Simulation summary

At the v2-sregTM level, a freestanding sheet of platinum diselenide (R3̄m) (3 layers) shows an ionization energy of 5.2 eV. According to HSE, an AlY₈(101) slab (I4/mmm) (8.7 Å film) has an electronic density of states near the Fermi level (within about 0.2 eV) of 1.031 states/eV per atom. According to GGA-PBEsol, a Ni₃Se₄Te₂(110) slab (C2/m) (7.2 Å film) has a surface energy of 0.8 J/m². According to r²SCAN, a CuHfP₂(100) slab (P4/nmm) (10.6 Å film) has an electronic density of states near the Fermi level (within about 0.2 eV) of 0.332 states/eV per atom. According to GGA-PBEsol, a Pb₂STe(112̄0) slab (R3m) (10.6 Å film) has a conduction band minimum below the vacuum level of 3.5 eV. According to LDA, a freestanding sheet of La₂SSeTe₄ (Amm2) (1 layer) (remark: doubtful: the differences between the cells may be largely numerical noise or rounding) has a work function of 5.1 eV. According to AM05, Cu substituting for Al (next to 6 Al and 6 Co) in Co2Al5 (P63/mmc) (1 in 20) has an electronic density of states near the Fermi level (within about 0.4 eV) of 0.393 states/eV per atom. According to BEEF-vdW, a MgMnZn₆(010) slab (Amm2) (4.1 Å film) has a magnetic moment of 0.4 Bohr magnetons per atom. At the GGA-PBEsol level, Au₅Cu₄Ge (P4/mmm) shows a calculated band gap of 0.0 eV. At the r²SCAN level, Ag₂LiPSe₄ (I4̄2m) shows an average volume per atom of 25 Å^3/atom. According to HSE, a neutral Cu interstitial defect (Cuᵢ) in tungsten diphosphide (C2/m) (36-atom cell) (remark: doubtful: the average over energy may be far from the value at the Fermi level itself, and can even change the other way) has an electronic density of states near the Fermi level (within about 0.4 eV) of 0.189 states/eV per atom. At the SevenNet-l3i5 (machine-learned potential) level, a neutral H interstitial defect (Hᵢ) in BeF₃Rb (P2₁2₁2₁) (40-atom cell, from the pure elements) shows a defect formation enthalpy ΔH_f of 2.5 eV. According to r²SCAN+rVV10, Br substituting for F in LiSrCuF6 (P312) (1 in 18) has a M_tot per cell of 6 μ_B and a maximum spin magnetic moment on a single atom of 1.236 μ_B. According to GGA-PBEsol, a neutral In vacancy (site 2 of 3) in In3Ga4AsSb6 (P1) (28-atom cell, from the pure elements) (remark: doubtful) has a defect formation enthalpy ΔH_f of 2.1 eV. According to r²SCAN, Ag substituting for Pd (next to 2 Ga, 8 Pd and 2 Zr) in ZrPd6Ga (P4/mmm) (1 in 24) has a lattice parameter a of 3.966 Å, a c-axis length of 7.840 Å, an average nearest-neighbor distance at the 12-coordinate dopant site of 2.823 Å and a volumetric strain based on volume per atom of 0.464 %. At the HSE level, the (0001) surface of Ta4Mo (R-3m) (4.7 Å film) shows a work function of 3.5 eV. According to r²SCAN+D3(BJ), a sheet of Nb2MoSe6 (C2/m) (2 layers) has a work function of 5.4 eV. At the GGA-PBEsol level, a neutral Ce vacancy (6-fold site) in CePt4B (P6/mmm) (36-atom cell) shows an average outward breathing displacement of the defect's nearest neighbours of 0.031 Å and a largest displacement magnitude among host-lattice atoms of 0.180 Å. At the PET-MAD-S 1.6 (machine-learned potential) level, Al₆GaInRh₈ (I4/mmm) shows a bulk modulus K of 177 GPa. At the vdW-DF-cx level, a neutral B interstitial defect (Bᵢ) in CsCl-type CaPd (Pm3̄m) (32-atom cell) shows an electronic density of states near the Fermi level (within about 0.4 eV) of 0.411 states/eV per atom. At the PBEsol+DMFT level, Co₆Sc₄TaZr (I4/mmm) shows a maximum long-time d-shell magnetic moment in the paramagnetic phase of 0.411 μ_B, a largest equal-time local magnetic moment of any d shell of 1.473 μ_B and a mass enhancement factor of 1.662. At the HSE level, a neutral Li-on-Ti antisite (6-fold site) in LiFeTi2O6 (R3) (40-atom cell, from the pure elements) (remark: not the ground state; doubtful: it includes the strain energy of another functional's geometry) shows a defect formation enthalpy ΔH_f of 10.9 eV. According to r²SCAN, PbSb2O6-type calcium metaantimonate has a calculated band gap of 3.6 eV. In the lab, CaSb2O6 (P-31m) shows a band gap of 3.6 eV (layered structure). At the LDA level, an AsNaS₂(001) slab (C2/c) (13.7 Å film) shows an ionization energy of 5.3 eV. According to PET-OMat-S (machine-learned potential), beryllium diphosphide (P4₁2₁2) has an enthalpy of formation of -0.3 eV/atom. At the TM level, a film, in (100) orientation, of Al₂AsInP₂ (about 8 Å thick (on the ordered crystal's own axes)) shows an ionization energy of 5.4 eV. According to GGA-PBEsol, Be2BO3F (R-3c) has a calculated widest band gap in the vicinity of the Fermi level of 6.342 eV and a calculated E_gap (HOMO-LUMO) of 6.342 eV. According to r²SCAN-L, a Ru dopant on a Fe site (Ru_Fe) (next to 6 Fe, 5 Mn and 3 Ni) in Fe₃Mn₃Ni (R3m) (1 in 12) (remark: doubtful: it includes the strain energy of another functional's geometry) has a ΔE_sub of 0.2 eV. According to GGA-PBEsol, a Bi dopant on a Zn site (Bi_Zn) (site 2 of 6) in CdS₇Zn₆ (R3m) (1 in 18) has a M_tot per cell of 1 μ_B and a maximum spin magnetic moment on a single atom of 0.268 μ_B. At the r²SCAN level, a Ba₂H₃I(112̄0) slab (P3̄m1) (8.9 Å film) shows a conduction band minimum below the vacuum level of 1.0 eV. At the GGA-PBEsol level, As₂La₆S (C2/m) shows an electronic density of states near the Fermi level (within about 0.4 eV) of 1.019 states/eV per atom, an arithmetic mean of the Voigt and Reuss shear moduli of 22.62 GPa, a polycrystalline Young's modulus (Hill) of 58.82 GPa, a frequency of the highest optical mode at Γ in the computed cell of 300.8 cm-1, a VRH Poisson's ratio of 0.300 and a longitudinal sound velocity v_l (polycrystalline) of 3.492 km s⁻¹. According to GGA-PBEsol, CaPd4Ga6 (P-6m2) has an enthalpy of formation of -0.6 eV/atom.